| Compound | Symmetry | Case | Theory | Remark | Result |
|---|---|---|---|---|---|
| amorphous Al2O3 at zero adsorbate coverage | - | reaction Al(acnac)2* + Hacnac(g) → Al(acnac)3* + H* (on O) (acnac = 4-iminopent-2-en-2-olate) at a top Al atom (originally bonded to 3 O), simulation cell with a 1.11 nm² cross-section parallel to the surface | RPBE//r²SCAN+rVV10 | not checked against measurements; a state may be metastable; crowded by its periodic images; one patch of a glass that a learned potential made | ligand-uptake reaction energy 0.99 eV |
| amorphous WO3 with an OH density of 4.1 nm⁻², as a model of native W oxide | - | reaction [C4H12NSi]H* + MoO2Cl2 → [C4H12NSi]MoO2Cl* + HCl at a full inhibitor layer of bis(dimethylamino)dimethylsilane (bound by SiMe2(NMe2)2 + 2 H* → SiC4H13N* + C2H7N; 2.0 per nm²), 10 Pa gas pressure, 1.46 nm² cell | transition-state theory on optB88-vdW//r²SCAN+rVV10 | not checked against measurements; a product has no bond to the surface, and might desorb; from a constrained structure, not a true saddle; one patch of a glass that a learned potential made; other bonds change too; the reference layer relaxed to a lower form; with estimated vibrations | log10(net TOF / s⁻¹) at 250 °C, without competing reactions -0.5; log10(net TOF / s⁻¹) at 400 °C, without competing reactions -0.6; log10(net TOF / s⁻¹) at 550 °C, without competing reactions -0.5 |
| beta-gallium sesquioxide | #12 | N–N complex (N(O)–N(O)), charge +2, on the O site with 3 Ga at 1.84 to 1.94 Å, atom: N with 1 N at 1.25 Å and 2 Ga at 1.99 to 2.18 Å, part of the defect | r2SCAN | - | N Bader charge q (ground state) -0.57 e |
| Cu adatom on Al/Cu-terminated θ-CuAl2(101) | - | lowest-energy surface reconstruction found within the (1×1) cell | r2SCAN | not checked against measurements; its lowest form is Cu on Al's site plus Al adatom; a lower path may exist; this form of the face wouldn't be stable in equilibrium; the path runs obliquely to this direction | Vineyard attempt frequency along [-1-11] 11 THz; unstable-mode frequency at the saddle point, [-1-11] hop (magnitude) 1.0 THz |